cubic Zr2Mn6B in Fm-3m, no. 225 by N12 → volume per atom 12.8 Å³ per atom
HfZr3S6Se2 in P3m1 by HSE06 → average electron effective mass 0.64 m0